{"compound": "tetragonal Li9Be2As2O2Cl3", "space_group": "I4/mmm", "method": "SCAN", "bulk modulus [GPa]": 49}
{"compound": "Ti5Mn7N2", "space_group": "I-4m2", "method": "r2SCAN", "bulk modulus [GPa]": 114}
{"compound": "trigonal MgAl2Se4", "space_group": "P-3m1", "method": "r2SCAN+rVV10", "bulk modulus [GPa]": 37}
{"compound": "orthorhombic NaIn2Bi", "space_group": "Cmcm", "method": "r2SCAN+rVV10", "bulk modulus [GPa]": 28}
{"compound": "Co3Rh5", "space_group": "P63/mmc", "method": "r2SCAN", "bulk modulus [GPa]": 248}
{"compound": "tetragonal Mn2ZnAl", "space_group": "I4/mmm", "method": "r2SCAN", "bulk modulus [GPa]": 99}
{"compound": "triclinic K4PbO4", "space_group": "P-1", "method": "r2SCAN", "bulk modulus [GPa]": 35}
{"compound": "orthorhombic Ti3V2Co2B12", "space_group": "Immm", "method": "r2SCAN", "bulk modulus [GPa]": 283}
{"compound": "monoclinic K3Mg2Mn4Zn6P9", "space_group": "Cm", "method": "r2SCAN", "bulk modulus [GPa]": 51}
{"compound": "monoclinic ScSbO4", "space_group": "P2/c", "method": "r2SCAN", "bulk modulus [GPa]": 182}
{"compound": "orthorhombic SrFeMoO4", "space_group": "Pmc2_1", "method": "r2SCAN+U", "bulk modulus [GPa]": 168}
{"compound": "MgAl2GeO6", "space_group": "R-3", "method": "r2SCAN", "bulk modulus [GPa]": 219}